crystal  case  functional  remark  result
interstitial H near the interface of HfO2 on GaN(0001)  4.6 Å into the amorphous HfO2 from interface 2, the N face, (000-1), of GaN against HfO2, bonded to 1 O at charge +1, bonded to 3 Hf at charge -1  TASK  one site in one model; a metastable level in HSE06; the H stays a proton, with its electrons on the stack's own atoms; the same calculation in HSE06 missed its lab check  transition level above valence band of GaN (0/-1) 0.98 eV
Ga vacancy near the interface between Al2SiO5 and GaN(0001)  GaN (0001) Ga-face against Al2SiO5, interface 1, 0.8 Å into GaN, site bonded to 3 N + 1 O  TASK  one site in one model; the same calculation in HSE06 missed its lab check  transition level above valence band of GaN (+1/-1) 0.55 eV; transition level above valence band of GaN (-1/-2) 1.33 eV; transition level above valence band of GaN (-2/-3) 2.08 eV
(V_N + H) near the interface of polar-oriented GaN with overlying SiO2  depth 5.9 Å in the GaN, N-polar (000-1) face against SiO2, interface 2  HISS  one site in one model; the passivant doesn't stay bonded at the defect; an unsure charge correction; its depth differs with its charge; the same calculation in HSE06 missed its lab check  transition level above valence band of GaN (+4/+2) 0.67 eV
oxygen vacancy near the Al2O3/GaN(0001) interface  amorphous Al2O3 on GaN(0001) (Ga face), interface no. 1, 2.7 Å from the interface into the Al2O3  HSE  one site in one model; one charge is only metastable; includes a wider rearrangement of the stack; the carrier is trapped on other atoms nearby; a lower structure may be missing; this method missed its lab check  transition level above valence band of GaN (+2/+1) 4.01 eV